Computed values

r²SCAN run on Na3TeF [Pm-3m, No. 221] finished: nearest neighbours (Na–F) = 2.33 Å, nearest neighbours (Na–Te) = 3.30 Å
r²SCAN+U run on RbNa2NpI6 [R3] finished: magnetisation = 0.11 T
r²SCAN run on La6Co13Bi [I4/mcm] finished: states at the Fermi level per eV per atom of its element (La 5d) = 0.48, states at the Fermi level per eV per atom of its element (La 4f) = 0.056, states at the Fermi level per eV per atom of its element (Co 3d) = 0.71, states at the Fermi level per eV per atom of its element (Bi 6s) = 0.013, states at the Fermi level per eV per atom of its element (Bi 6p) = 0.12
r²SCAN+rVV10 run on PbBa4Cl10 [R-3m, No. 166] finished: electron density of states mass = 6.9 m_e, effective density of conduction states at 300 K = 4.6e+20 per cm³, distance to the next conduction band = 0.08 eV, hole mass = 5.4 m_e, hole density of states mass = 8.9 m_e, effective density of valence states at 300 K = 6.6e+20 per cm³
r²SCAN run on Ga2AgPd2 [P4/mbm, No. 127] finished: shear modulus = 44.0 GPa, Young's modulus = 120 GPa, Poisson ratio = 0.36, density = 9.93 g/cm³, hydrostatic bulk modulus = 141 GPa, universal anisotropy index = 0.21
r²SCAN+U run on Na2MnCl4 [Pbam] finished: electrons per atom (filled shells, Mn 3d) = 5.2, band centre from the valence band top (filled shells, Mn 3d) = -2.66 eV, electrons per atom (filled shells, Cl 3p) = 5.7, band centre from the valence band top (filled shells, Cl 3p) = -2.12 eV
r²SCAN+rVV10 run on Sr2SiTe2Se2 [P21/m] finished: bulk over shear modulus = 1.86, longitudinal sound speed = 3.48 km/s, transverse sound speed = 1.95 km/s, mean sound speed = 2.17 km/s, Debye temperature = 207 K, minimum lattice thermal conductivity = 0.42 W/(m K)
r²SCAN+rVV10 run on InMgTmBr6 [P-31c, No. 163] finished: electron mass (in the ab plane) = 0.89 m_e, electron mass (along c) = 1.3 m_e
r²SCAN+U shifted to the HSE06 gap run on Fe10OF19 [P1, No. 1] finished: computed onset above band gap = 1.12 eV, onset of direct absorption at 10 per μm = 3.52 eV, direct absorption at 589 nm = 0.090 per μm, efficiency of an ideal solar cell 0.5 μm thick by direct absorption = 5.8 %
r²SCAN run on Pd2Y2Si [C2/c, No. 15] (remark: metallic, and in good metals electrons carry most of the heat) finished: bulk over shear modulus = 3.46, longitudinal sound speed = 4.64 km/s, transverse sound speed = 2.12 km/s, mean sound speed = 2.39 km/s, Debye temperature = 262 K, minimum lattice thermal conductivity = 0.67 W/(m K)
r²SCAN run on ScAu2O4 [C2/c, No. 15] finished: bulk over shear modulus = 3.34, longitudinal sound speed = 4.78 km/s, transverse sound speed = 2.21 km/s, mean sound speed = 2.49 km/s, Debye temperature = 325 K, minimum lattice thermal conductivity = 0.98 W/(m K)
r²SCAN+U run on Sr2EuCu2NbO8 [I4/mcm] finished: mean Bader charge (Sr) = 1.64 e, mean Bader charge (Eu) = 2.04 e, mean Bader charge (Cu) = 1.12 e, mean Bader charge (Nb) = 2.86 e, mean Bader charge (O) = -1.30 e
r²SCAN+rVV10 run on Y3LaSe6 [P21/m, No. 11] finished: electrons per atom (filled shells, La 5d) = 1.8, electrons per atom (filled shells, La 4f) = 0.2, band centre from the valence band top (filled shells, La 4f) = -1.66 eV, electrons per atom (filled shells, Y 4d) = 1.7, electrons per atom (filled shells, Se 4p) = 4.7, band centre from the valence band top (filled shells, Se 4p) = -2.26 eV
r²SCAN run on Zr2YBa3O9 [P-3m1, No. 164] finished: magnetic moment = 0.1 μB per atom
r²SCAN run on PdLaAs [P63/mmc, No. 194] finished: plasma frequency = 1.07 eV, rms Fermi velocity = 2.97 ×10⁵ m/s, resistivity times mean free path = 153 ×10⁻¹⁶ Ω m², lowest plasma frequency = 0.55 eV, highest plasma frequency = 1.25 eV, resistivity times mean free path along best axis = 116 ×10⁻¹⁶ Ω m²
r²SCAN run on SnNi6Sc12 [Im-3, No. 204] finished: plasma frequency = 1.74 eV, rms Fermi velocity = 1.45 ×10⁵ m/s, resistivity times mean free path = 27.6 ×10⁻¹⁶ Ω m², spin polarisation of current = 14 %